compound & system & theory & remark & total mass-weighted distortion ΔQ (+2/+1) [amu^½ Å] & maximum atomic displacement between charge states +2 and +1 [angstrom] \\
\hline
α-quartz silicon(IV) oxide & substitutional carbon impurity at the oxygen site next to an interstitial copper atom, net spin 1 μB at charge +2 and 2 μB at charge +1 & DD-r2SCAN & may be a broken-symmetry spin state; the spin is unsure & 6.38 & 0.73 \\